According to r2SCAN+rVV10 shifted to the HSE06 gap, C8H11NO7 (P-1) has a refractive index n at 15° from [100] (λ = 589 nm) of 1.52, a principal refractive index at 589 nm (24° from b) of 1.96 and an index of refraction at 589 nm for light polarized 49° from the c-axis of 2.04.
At the r2SCAN+rVV10 shifted to the HSE06 gap level, C14H15ClN2O (P-1) shows a refractive index n at 15° from [100] (λ = 589 nm) of 1.59, a principal refractive index at 589 nm (18° from b) of 2.18 and an index of refraction at 589 nm for light polarized 28° from the c-axis of 2.23.
According to r2SCAN shifted to the HSE06 gap, KIO3 (R3) has an ordinary refractive index at 589 nm of 1.98 and a refractive index along the c axis at 589 nm of 1.78. Experimentally, KIO3 (monoclinic) has a refractive index of 1.832 (single crystal, at 589 nm, greatest principal value). Experimentally, KIO3 (triclinic, P1) has a refractive index of 1.8343 (single crystal, at 589 nm, greatest principal value, 298 K).
According to r2SCAN shifted to the HSE06 gap, Tl3CuCd2F9 (C2/m) has a refractive index n at 43° from [100] (λ = 589 nm) of 1.70, an index of refraction along b at a wavelength of 589 nm of 1.72 and an index of refraction at 589 nm for light polarized 45° from the c-axis of 1.72.
At the r2SCAN shifted to the HSE06 gap level, CsGaUO2(PO4)2 (P-1) shows a principal refractive index at 589 nm (37° from b) of 1.59, an index of refraction at 589 nm for light polarized 39° from the c-axis of 1.62 and a refractive index n at 32° from [100] (λ = 589 nm) of 1.66.
At the r2SCAN shifted to the HSE06 gap level, SrB2Se4 (Cc) shows a refractive index n at 46° from [100] (λ = 589 nm) of 2.39, an index of refraction along b at a wavelength of 589 nm of 2.48 and an index of refraction at 589 nm for light polarized 26° from the c-axis of 2.52.
At the r2SCAN+rVV10 shifted to the HSE06 gap level, LaBiS3 (P21/m) shows an index of refraction along b at a wavelength of 589 nm of 3.43, a refractive index n at 35° from [100] (λ = 589 nm) of 3.45 and an index of refraction at 589 nm for light polarized 47° from the c-axis of 3.56.
According to r2SCAN+U+rVV10 shifted to the HSE06 gap, TlAg2VCl6 (P1) has a principal refractive index at 589 nm (26° from b) of 2.09, a n (λ = 589 nm, E nearly ⊥ bc) of 2.17 and an index of refraction at 589 nm for light polarized 7° from the c-axis of 2.20.
According to r2SCAN shifted to the HSE06 gap, Ba6Ti5OS15 (C2221) has a n (E ∥ a, λ = 589 nm) of 3.10, an index of refraction along b at a wavelength of 589 nm of 3.49 and a refractive index along the c axis at 589 nm of 3.48.
According to r2SCAN+rVV10 shifted to the HSE06 gap, Rb2CaCu2Cl6 (C2/m) has an index of refraction at 589 nm for light polarized 5° from the c-axis of 1.72, an index of refraction along b at a wavelength of 589 nm of 1.73 and a n (λ = 589 nm, E nearly ⊥ bc) of 1.75.
According to r2SCAN+rVV10 shifted to the HSE06 gap, K2Cu2GeBr6 (C2/m) has an index of refraction at 589 nm for light polarized 7° from the c-axis of 2.19, an index of refraction along b at a wavelength of 589 nm of 2.23 and a n (λ = 589 nm, E nearly ⊥ bc) of 2.34.
At the r2SCAN shifted to the HSE06 gap+SOC level, BaCdPoO (P63mc) shows an ordinary refractive index at 589 nm of 2.74 and a refractive index along the c axis at 589 nm of 2.59.
According to r2SCAN+U shifted to the HSE06 gap, CaMoO3 (P21/c) has a n (λ = 589 nm, E nearly ⊥ bc) of 3.07, an index of refraction along b at a wavelength of 589 nm of 2.49 and an index of refraction at 589 nm for light polarized 6° from the c-axis of 2.58.
According to r2SCAN shifted to the HSE06 gap, CaTaAsO6 (P-31c) has an ordinary refractive index at 589 nm of 2.00 and a refractive index along the c axis at 589 nm of 1.86.
At the r2SCAN+rVV10 shifted to the HSE06 gap level, Ag2CdGeTe3Se (Cm) shows an index of refraction at 589 nm for light polarized 12° from the c-axis of 2.85, an index of refraction along b at a wavelength of 589 nm of 2.88 and a refractive index n at 47° from [100] (λ = 589 nm) of 3.11.
According to r2SCAN+rVV10 shifted to the HSE06 gap, C16H16FNO3 (P21) has an index of refraction along b at a wavelength of 589 nm of 1.69, a refractive index n at 44° from [100] (λ = 589 nm) of 1.82 and an index of refraction at 589 nm for light polarized 28° from the c-axis of 2.16.
At the r2SCAN+rVV10 shifted to the HSE06 gap level, Ac2GeBr2 (R-3m) shows an ordinary refractive index at 589 nm of 2.41 and a refractive index along the c axis at 589 nm of 3.31.
According to r2SCAN+rVV10 shifted to the HSE06 gap, C13H14N2O6S (P-1) has an index of refraction at 589 nm for light polarized 22° from the c-axis of 1.56, a refractive index n at 17° from [100] (λ = 589 nm) of 1.91 and a principal refractive index at 589 nm (15° from b) of 1.96.
At the r2SCAN+rVV10 shifted to the HSE06 gap level, C15H14O6 (P21) shows an index of refraction along b at a wavelength of 589 nm of 1.62, a refractive index n at 26° from [100] (λ = 589 nm) of 1.69 and an index of refraction at 589 nm for light polarized 19° from the c-axis of 1.79.
At the r2SCAN shifted to the HSE06 gap level, orthorhombic-I zirconia shows a n (E ∥ a, λ = 589 nm) of 2.17, an index of refraction along b at a wavelength of 589 nm of 2.12 and a refractive index along the c axis at 589 nm of 2.19. Experimentally, ZrO2 (phase not stated) has a refractive index of 2.1 (at 633 nm) and a refractive index of 2.19.
At the r2SCAN+rVV10 shifted to the HSE06 gap level, KLa2AgS4 (Cmcm) shows a n (E ∥ a, λ = 589 nm) of 2.49, an index of refraction along b at a wavelength of 589 nm of 2.42 and a refractive index along the c axis at 589 nm of 2.51.
According to r2SCAN+rVV10 shifted to the HSE06 gap, Tl3LaY2Te6 (C2/m) has an index of refraction along b at a wavelength of 589 nm of 3.34, a refractive index n at 3° from [100] (λ = 589 nm) of 3.34 and a n(589 nm) nearly ⊥ ab of 3.40.
According to r2SCAN+rVV10 shifted to the HSE06 gap, C8H16N2O4 (P21) has an index of refraction along b at a wavelength of 589 nm of 1.56, an index of refraction at 589 nm for light polarized 21° from the c-axis of 1.57 and a refractive index n at 30° from [100] (λ = 589 nm) of 1.62.
According to r2SCAN+rVV10 shifted to the HSE06 gap, CsTeSe3 (P21/c) has a refractive index n at 35° from [100] (λ = 589 nm) of 3.00, an index of refraction along b at a wavelength of 589 nm of 4.00 and an index of refraction at 589 nm for light polarized 41° from the c-axis of 4.08.